Crystal  Space group  System  Functional  Remark  Result
amorphous InGaZnO_x (In/Ga/Zn molar ratio 10/1/1)  -  O atom (neighbours Ga at 1.93 Å (which has 4 O), In at 2.02 Å (5 O), In at 2.09 Å (5 O); 2.4 Å from the defect) at an O vacancy holding two H (charge 0; as two H on metals; the missing O was bonded to 2 In, 1 Ga and 1 Zn; nearest metals Ga at 2.2 Å, Zn at 2.2 Å, In at 2.2 Å, In at 2.3 Å and In at 3.6 Å)  HSE06 ΔSCF on r²SCAN geometries  not checked against measurements; a learned potential made the glass  O 1s core-level binding energy shift relative to the O average in the defect-free film -0.03 eV
isolated neutral Cl–Cl atom pair  -  different orbitals for different spins, lowest state found  scalar-relativistic LDA  unlike r2SCAN's  net number of unpaired spins at a separation of 0.15 Å 0.00; net number of unpaired spins at a separation of 0.2 Å 0.00; net number of unpaired spins at a separation of 0.25 Å 0.00
gaseous Zn2(C6H12NS2)4 in the saturated vapor over solid Zn2(C6H12NS2)4 (C6H12NS2 has SMILES CCN(C(=S)[S-])C(C)C)  -  molecular crystal, sp. gr. P21/c, Z(primitive) = 2  r²SCAN+rVV10//rev-vdW-DF2  the same calculation in rev-vdW-DF2 missed its lab check on differences between like compounds; melting and decomposition are ignored  mole fraction in the saturated vapor at a total pressure of 1 Torr 2.1e-07
reactant complex of the gas-phase oxidative addition Rh(acac)(CO) + NH3 → RhH(acac)(NH2)(CO)  -  singlet; acac: acetylacetonate  ωB97M-V//ωB97X-D3(BJ)  not checked against measurements  ΔH_298 with respect to the isolated reactants -156.0 kJ/mol
Re  P6_3/mmc, #194  1/3[-12-10](10-10) slip, normal strain of +3% across the plane (positive = tensile), σ⊥ held at the resulting value and its work included  r²SCAN  -  magnitude of the slip vector 2.759 Å
gas-phase dissociation SiMe3⁺ → SiMe2⁺ + CH3  -  -  ωB97M-V//ωB97X-D3(BJ)  not checked against measurements  dissociation energy (T = 0 K) 4.27 eV
gaseous AlF(NH2)2  -  name: diamidofluoroaluminium  ωB97M-V//ωB97X-D3(BJ)  -  N 2p contribution to the hole orbital after ionisation without geometry relaxation 99 %; rms radius of the hole orbital for vertical ionization 1.9 Å
bare non-crystalline InGaZnO4  -  N atom (bonded to 2 C and Hf, and to In of the surface) of intact adsorbed Hf(NMe2)4, θ = 0.86 nm⁻²  r²SCAN ΔSCF on r²SCAN+rVV10 geometries  its lab check passed, but had no case like this; one small patch, and a learned potential made the glass; partly dissociated, with a bond stretched by over 18%  N 1s XPS binding energy referred to the vacuum level of the surface before adsorption and calibrated to a single measured peak 403.89 eV
reaction Rh(hfac)* + O* → Rh(CF3C(O)CC(CF3)O)* + OH* on Rh(211)  -  hfac: hexafluoroacetylacetonate  harmonic transition-state theory on RPBE//rev-vdW-DF2  -  lg(kf/s⁻¹) at 200 °C, site-normalised, unit coverages -6.5; lg(kf/s⁻¹) at 300 °C, site-normalised, unit coverages -3.0; lg(kf/s⁻¹) at 400 °C, site-normalised, unit coverages -0.6; log10 kb (s⁻¹ per site, unit coverages) at 300 °C -5.2
native oxide of Co metal (wurtzite CoO(0001) model, 5.7 bridging OH groups per nm²)  -  HfCl4 adsorbed on a full inhibitor layer of acetylacetone (enol) (bound by Hacac + OH* → C5H7O2* + H2O; 2.8 per nm²), A = 1.40 nm² per cell  transition-state theory on optB88-vdW//r²SCAN+rVV10  not checked against measurements; this method nearly closes the oxide's gap; with estimated vibrations  molecular desorption activation energy from the local Arrhenius slope at 250 °C 2.11 eV; lg(k_des/s⁻¹), molecular desorption, T = 150 °C -7.2; lg(k_des/s⁻¹), molecular desorption, T = 250 °C -2.4; lg(k_des/s⁻¹), molecular desorption, T = 350 °C 0.9
bare anatase TiO2(101)  -  reaction MoO2Cl2 → MoO2Cl* + Cl* (dissociative adsorption), 1.16 nm² cell  RPBE//r²SCAN+rVV10  r2SCAN+rVV10 missed its lab check on barriers; a lower path may exist  forward reaction barrier from the adsorbed state 0.19 eV; ΔETS with reactants at infinite separation as reference 0.38 eV; reverse activation barrier Ea(rev) 0.43 eV; effective energy barrier (largest climb from any state to any later state on the path) 0.38 eV
amorphous In-Zn mixed oxide with a molar In-to-Zn ratio of 1:5  -  O atom (bonded to 4 Zn at 1.95 to 2.33 Å), sample 2, generated by quenching, no defect introduced  r²SCAN with semicore states  such values missed their lab check; a learned potential made the glass  ¹⁷O QCC (C_Q) 2.99 MHz
TiCl4 on the clean SrO-terminated tetragonal SrTiO3(001) surface  -  coverage 0.83 × 10¹⁴ cm⁻², molecular state  r²SCAN+rVV10  the real surface's reconstruction is left out; a bond of the surface opens  Q_Bader(adsorbate), net -0.60 e; adsorption-induced vacuum level shift 2.11 eV
reaction Al(CH3CH(CH2)CH3)Cl* → AlCl* + CH3CH(CH2)CH3* on Al-terminated θ-CuAl2(001)  -  -  optB88-vdW//rev-vdW-DF2  the same calculation in rev-vdW-DF2 missed its lab check  energy barrier for the surface reaction from the adsorbed initial state 0.62 eV
hafnon (HfSiO4)  -  H at an interstitial site complexed with H at an interstitial site, charge -1, spin 1/2, about C2 symmetry, nucleus: O with 1 Si at 1.63 Å and 2 Hf at 2.16 to 2.22 Å, 2.4 Å from the atom with the most spin, mean of 2 alike  r²SCAN on HSE06 geometries  this charge is never the stable one; in a test radical the isotropic part was over 25% off the all-electron value  ¹⁷O isotropic hyperfine coupling constant -24.3 MHz; electron–nuclear dipolar coupling constant T for ¹⁷O (A∥ = A_iso + 2T) -3.91 MHz
rutile TiO2 with 1 Sr for Ti and 2 Ta for Ti in 8 formula units  -  lowest arrangement found, stress-free, space group Cm, the ideal rutile cell's axes a ≤ b  r²SCAN+rVV10  this method missed its lab check; the cell is polar, so this may be a frozen ferroelectric's response; undoped rutile TiO2 comes out much too soft  soft-mode frequency along the a axis 191 cm⁻¹; frequency of the soft mode polarized along b 191 cm⁻¹; soft-mode frequency along the c axis 111 cm⁻¹; relative contribution of the soft mode to the lattice dielectric constant along a 0.19; soft-mode fraction of the ionic dielectric constant along b 0.19; fraction of the c-axis ionic permittivity due to the soft mode 0.35
the aqueous cleavage of the B-O bond of B(OH)2-OSi(OH)3 (a cluster model of borosilicate glass) by HF2⁻  -  3 further explicit waters, etchant at 1 mol/L, an alternative to the lowest path found, associative path  r²SCAN-D4/SMD//B3LYP-D4  this method missed its lab check  Gibbs free energy barrier at 25 °C (largest rise from the reactants or any preceding minimum) 34.4 kJ/mol
clean NiAl(110)  -  N atom (bonded to 2 C and Hf; one of 2 alike) of intact adsorbed HfCp(NMe2)3, θ = 1.08 nm⁻²  r²SCAN ΔSCF on r²SCAN+rVV10 geometries  not checked against measurements  initial-state part of the N 1s shift (relative to N bonded to 2 C and Hf in gaseous HfCp(NMe2)3, after adding the adsorbate-free surface's work function) 2.12 eV
a-Si3N4 surface bearing 4.3 NH2 groups and 4.3 NH groups per nm²  -  reaction [C8H17O3P]H* + RuO4 → [C8H17O3P]ORuO2(OH)* at a full inhibitor layer of octylphosphonic acid (bound by OctPO3H2 + NH2* → PC8H18O3* + NH3; 4.3 per nm²), A = 1.16 nm² per cell  r²SCAN+rVV10  one patch of a glass that a learned potential made; the slab has a lower form  H–O distance between the reacting atoms in the transition state 1.14 Å; C–O distance between the reacting atoms in the transition state 2.52 Å; C–H distance between the reacting atoms in the transition state 1.46 Å
loss of Cl⁻ from IrCl3(NH2) on gas-phase electron attachment to leave neutral IrCl2(NH2)  -  -  r²SCAN-D4//ωB97X-D3(BJ)  not checked against measurements  Eth (thermochemical, 0 K) -0.85 eV
monoclinic ZrO2  -  Sn incorporated on the Zr sublattice, charge +1, spin 1/2, about C1 symmetry, nucleus: O with 1 Sn at 2.03 Å and 2 Zr at 2.06 to 2.17 Å, 2.75 Å from the atom with the most spin  r²SCAN on HSE06 geometries  -  eQV_zz/h at the ¹⁷O nucleus -2.73 MHz; net spin within the atom's Voronoi cell 0.034 electrons
C on B's site beside C on N's site in free-standing monolayer h-BN  -  -  HSE06  the electrons may not be bound; such values missed their lab check  transition level ε(0/-1) measured from the VBM 6.01 eV; ε(0/-1) vs. vacuum -0.56 eV
3-atom Co cluster on H-passivated Si(111) with one H per surface Si atom  -  energetically lowest form found, including reactive binding to the surface  rev-vdW-DF2  the same calculation in r2SCAN+rVV10 missed its lab check; an atom lies within the surface; includes the cost of raising sunken adatoms to the surface; it reacts with the surface, and a lower structure may well be missing  energy gain per atom on clustering of isolated adatoms (positive if clustering is favourable) 0.51 eV
bare Ru(0001) surface  -  reaction [C6H5N]H* + HfCpCl3 → [C6H5N]Hf(C5H5)Cl2* + HCl (HfCpCl3 = trichloro(cyclopentadienyl)hafnium) at a full inhibitor layer of aniline (bound by aniline → C6H6N* + ½ H2; 1.9 per nm²), A = 1.57 nm² per cell  r²SCAN+rVV10  not checked against measurements; other bonds change too  overall reaction energy, separated reactants to separated products -1.04 eV
amorphous InGaZnO_x (In/Ga/Zn molar ratio 2/1/1)  -  In atom (bonded to 5 O at 2.09 to 2.21 Å), sample 7, generated by quenching, no defect introduced  LAK on r²SCAN geometries  such values missed their lab check, which had only other elements; a learned potential made the glass; the sign means little, as η is near 1  ¹¹⁵In quadrupole coupling C_Q (eQV_zz/h) 92 MHz
SiH3OC(CH3)(CHC(CH3)(O))* → acac* + SiH3* on the Si-terminated CoSi2(111) surface  -  acac: acetylacetonate  harmonic transition-state theory on optB88-vdW//rev-vdW-DF2  the same calculation in rev-vdW-DF2 missed its lab check on barriers; a lower, chelated state may have been missed  200 °C forward rate constant, log10(k/s⁻¹) 6.3; 300 °C forward rate constant, log10(k/s⁻¹) 7.7; 400 °C forward rate constant, log10(k/s⁻¹) 8.6
Re3As7  Im-3m, #229  after r2SCAN structural relaxation  r²SCAN + Boltzmann transport with a constant mean free path  this method missed its lab check; the mean Hall coefficient's sign depends on the scattering that is assumed; the bands' parts of the mean Hall coefficient nearly cancel, so unequal scattering could change even its sign  weak-field ordinary Hall coefficient at 295 K 2.43 ×10⁻¹⁰ m³/C
rhombohedral AlF3  -  Mg incorporated on the Al sublattice  DD-RSH-CAM  a lower state may be missing; the carriers may be the host's own; a charge may not be stable; a further charge may be stable; this method missed its lab check  maximum stable charge state, q_max 1 e
amorphous InGaZnO_x (In/Ga/Zn molar ratio 1/2/1)  -  Ga atom (bonded to 4 O; 3.20 Å from the defect) at an O vacancy (charge +2; the missing O was bonded to 1 In and 2 Ga; nearest metals Ga at 2.1 Å, In at 2.4 Å, Ga at 2.5 Å, Ga at 3.2 Å and Ga at 3.4 Å)  HSE06 on r²SCAN geometries  such values missed their lab check; a learned potential made the glass  quadrupole interaction constant C_Q of the ⁷¹Ga nucleus 18.9 MHz
aqueous Si–N bond cleavage in SiF3-NHSiH3 (Si3N4 cluster model) by H2O with the assistance of H2SO4  -  associative reaction path, 1 M etchant as a preformed complex, 3 added explicit waters  ωB97M-V/C-PCM//B3LYP-D4  this method missed its lab check  ΔG(INT3, adduct) vs. separated reactants at 25 °C -34.6 kJ/mol; G_rel of the 4th intermediate (adduct, 25 °C, separated reactants as reference) -7.2 kJ/mol; Gibbs energy of the fifth transition state relative to the separated reactants (Si-O breaks and H transfer, 25 °C) 12.5 kJ/mol; free-energy difference at 25 °C (fifth intermediate, an adduct, minus separated reactants) -11.3 kJ/mol; relative Gibbs energy of the post-reaction complex (25 °C, separated reactants as zero) -40.1 kJ/mol
the aqueous cleavage of the Si-Ge bond of Si(GeH3)(OH)2-GeH3 (a cluster model of SiGe) by F⁻  -  3 further explicit waters, etchant at 1 mol/L, associative path  B3LYP-D4/C-PCM  this method missed its lab check; ωB97M-V's barriers for Ge and SiGe are far above those from measured etch rates  free energy rise between the two structures that determine the ωB97M-V barrier (25 °C) 51.6 kJ/mol
zinc-blende SiGe  F-43m  P on Si's site next to a vacancy of Si, an ordered alloy, charge 0, spin 1/2, about C1 symmetry, nucleus: Ge with 1 P at 2.44 Å and 2 Si at 2.48 to 2.49 Å, 3.48 Å from the atom with the most spin  PBEsol on HSE06 geometries  the ground state is unsure; rough, as it's sensitive to the k-mesh; the isotropic part lacks core polarization  ⁷³Ge isotropic HF parameter a -32.7 MHz; anisotropic ⁷³Ge hyperfine coupling constant b (A∥ = a + 2b) -0.63 MHz